{"compound": "Y2NiMg", "space_group": "P4/mmm", "system": "lattice fixed to that of Y2NiZn", "method": "DFT-r2SCAN", "remark": "doubtful", "resistivity ρ at 300 K [μΩ·cm]": 24.8}
{"compound": "La4SiSeS2", "space_group": "P2/m", "system": "lattice fixed to that of Y4SiSeS2", "method": "DFT-PBEsol", "resistivity ρ at 300 K [μΩ·cm]": 24.6}
{"compound": "Sc3RuGaAl2Ge2", "space_group": "Amm2", "method": "DFT-PBEsol", "remark": "doubtful", "resistivity ρ at 300 K [μΩ·cm]": 46.1}
{"compound": "Ir3Au", "space_group": "Cmmm", "method": "DFT-PBEsol", "resistivity ρ at 300 K [μΩ·cm]": 15.1}
{"compound": "ZrZn2Si", "space_group": "P4/mmm", "system": "lattice fixed to that of TiZn2Si", "method": "DFT-r2SCAN", "resistivity ρ at 300 K [μΩ·cm]": 6.3}
{"compound": "Nb6RhGa", "space_group": "Pm-3", "method": "DFT-PBEsol", "remark": "doubtful", "resistivity ρ at 300 K [μΩ·cm]": 137.4}
{"compound": "ScZrP", "space_group": "P4/nmm", "method": "DFT-PBEsol", "resistivity ρ at 300 K [μΩ·cm]": 46.2}
{"compound": "Ta3Nb2Zn", "space_group": "P4/mmm", "method": "DFT-r2SCAN", "resistivity ρ at 300 K [μΩ·cm]": 27.6}
{"compound": "Ir3Ru", "space_group": "P4/mmm", "method": "DFT-PBEsol", "resistivity ρ at 300 K [μΩ·cm]": 5.8}
{"compound": "VWPt2", "space_group": "Cmmm", "method": "DFT-r2SCAN", "resistivity ρ at 300 K [μΩ·cm]": 20.9}
{"compound": "Au3Ag", "space_group": "P-6m2", "method": "DFT-PBEsol", "resistivity ρ at 300 K [μΩ·cm]": 3.0}
{"compound": "ZrTa5Pt2", "space_group": "P-4m2", "system": "lattice fixed to that of TiTa5Pt2", "method": "DFT-r2SCAN", "resistivity ρ at 300 K [μΩ·cm]": 102.1}
{"compound": "TaNiSi", "space_group": "F-43m", "system": "biaxially strained by +1% in the (001) plane", "method": "DFT-PBEsol", "resistivity ρ at 300 K [μΩ·cm]": 61.5}
{"compound": "PdSnTe2", "space_group": "R-3m", "method": "DFT-r2SCAN", "resistivity ρ at 300 K [μΩ·cm]": 20.6}
{"compound": "TiNiSi2", "space_group": "P4/nmm", "method": "DFT-PBEsol", "resistivity ρ at 300 K [μΩ·cm]": 24.6}
{"compound": "LaGa3", "space_group": "Pmmn", "method": "DFT-r2SCAN", "resistivity ρ at 300 K [μΩ·cm]": 33.3}
{"compound": "TaWSi2", "space_group": "Amm2", "method": "DFT-PBEsol", "resistivity ρ at 300 K [μΩ·cm]": 46.2}
{"compound": "TiNbRh4Al2", "space_group": "Pmm2", "method": "DFT-PBEsol", "resistivity ρ at 300 K [μΩ·cm]": 92.4}
{"compound": "Y3Ir2Pd", "space_group": "P4/mmm", "method": "DFT-PBEsol", "resistivity ρ at 300 K [μΩ·cm]": 11.1}
{"compound": "Ta2CB", "space_group": "P-6m2", "method": "DFT-PBEsol", "resistivity ρ at 300 K [μΩ·cm]": 14.3}
{"compound": "Mo", "space_group": "Im-3m", "system": "+0.8% biaxial strain in the (110) plane", "experimental value": "unstrained Mo (bcc, Im-3m): resistivity = 5.2 μΩ cm (273 K)", "method": "DFT-r2SCAN", "resistivity ρ at 300 K [μΩ·cm]": 5.6}
{"compound": "MgRhAgGa", "space_group": "F-43m", "method": "DFT-PBEsol", "resistivity ρ at 300 K [μΩ·cm]": 11.8}
{"compound": "V4SnB2Se", "space_group": "P-6m2", "system": "lattice fixed to that of V4SnC2Se", "method": "DFT-PBEsol", "resistivity ρ at 300 K [μΩ·cm]": 26.1}
{"compound": "NiGaGe", "space_group": "P4/nmm", "method": "DFT-PBEsol", "resistivity ρ at 300 K [μΩ·cm]": 18.4}
{"compound": "Sc2GeSe", "space_group": "R-3m", "method": "DFT-PBEsol", "resistivity ρ at 300 K [μΩ·cm]": 23.2}
{"compound": "TaCu2", "space_group": "I4/mmm", "method": "DFT-PBEsol", "resistivity ρ at 300 K [μΩ·cm]": 16.8}
{"compound": "Ti2Nb2CN3", "space_group": "Amm2", "method": "DFT-r2SCAN", "resistivity ρ at 300 K [μΩ·cm]": 69.2}
{"compound": "ZnTi", "space_group": "P4/nmm", "method": "DFT-PBEsol", "resistivity ρ at 300 K [μΩ·cm]": 30.9}
{"compound": "TiRhPdCu", "space_group": "Pmmm", "system": "lattice fixed to that of ZrRhPdCu", "method": "DFT-PBEsol", "resistivity ρ at 300 K [μΩ·cm]": 24.0}
{"compound": "HfNb2Pt", "space_group": "P4_2/mmc", "system": "lattice fixed to that of TiNb2Pt", "method": "DFT-r2SCAN", "resistivity ρ at 300 K [μΩ·cm]": 31.4}
{"compound": "TaNbCN", "space_group": "Pmm2", "method": "DFT-PBEsol", "resistivity ρ at 300 K [μΩ·cm]": 20.6}
{"compound": "AuCu5", "space_group": "P-62m", "method": "DFT-r2SCAN", "resistivity ρ at 300 K [μΩ·cm]": 3.2}